First-principles data

r2SCAN+rVV10 predicts that the GaS (0001)/PbSe (100) interface has an ideal work of separation of 0.305 J m-2, a shortest nearest-neighbor distance across the interface of 3.58 angstrom and an interface dipole potential of -0.0664 eV.
r2SCAN+rVV10 gives the Hf (101̄0)/GeF₂ (101) interface (remark: this method failed a lab check: work of separation) an ideal work of separation of 3.59 J m-2.
r2SCAN+rVV10 with HSE06 band edges gives I41/a SrAu2O4(110) on P-4m2 Ga2AsP(100) [zincblende (110)] a valence band lineup (SrAu₂O₄ measured from Ga₂AsP) of -1.42 eV and a conduction band lineup (SrAu₂O₄ measured from Ga₂AsP) of -0.0477 eV.
r2SCAN+rVV10 predicts that the Li (100)/InBi (001) interface has an ideal work of separation of 1.19 J m-2, a shortest nearest-neighbor distance across the interface of 2.83 angstrom and a contact potential difference Φ(Li) − Φ(InBi) of -1.40 eV.
r2SCAN+rVV10 predicts that the GdTaO₄ (001)/CuBSe₂ (101) interface has an ideal work of separation of 0.766 J m-2, a shortest nearest-neighbor distance across the interface of 1.40 angstrom and an interface dipole potential of -0.934 eV.
r2SCAN+rVV10 gives the ScVO₄ (100)/LuVO₄ (100) interface an ideal work of separation of 1.71 J m-2, a shortest nearest-neighbor distance across the interface of 2.13 angstrom and an interface dipole potential of 0.235 eV.
r2SCAN+rVV10 gives the TeO₃ (011̄2)/ferroelectric orthorhombic ZrO₂ (100) interface an ideal work of separation of 2.86 J m-2, a shortest nearest-neighbor distance across the interface of 1.87 angstrom and an interface dipole potential of 1.14 eV.
r2SCAN+rVV10 predicts that Ni₂MgSbO₆ (R3, rhombohedral) has a net magnetization of 0.00 μB/atom.
r2SCAN+rVV10 with HSE06 band edges predicts that Pnma NiSi(011) on Pna21 MgSiN2(100) (remark: this method failed a lab check: a barrier's change between two metals on one substrate) has an n-type Schottky barrier of 2.68 eV and a p-type Schottky barrier of 2.91 eV.
r2SCAN+rVV10 predicts that the CuAl (112̄)/TiO₂ (110) (P4₂/mnm) interface has a shortest nearest-neighbor distance across the interface of 1.81 angstrom and an interface dipole potential of -0.643 eV.
r2SCAN+rVV10 with HSE06 band edges gives Fm-3m AgBr(100) on Fm-3m BaSe(100) a valence band lineup (AgBr measured from BaSe) of 0.561 eV and a conduction band lineup (AgBr measured from BaSe) of -0.163 eV.
r2SCAN+rVV10 gives the ZrSiTe–1L TiS₃ interface a work per unit area to rigidly separate the interface of 0.293 J m-2, an interlayer distance of 3.49 angstrom, a work function Φ of the contact of 4.89 eV and a change in E_vac after adding the 2D layer of 0.192 eV.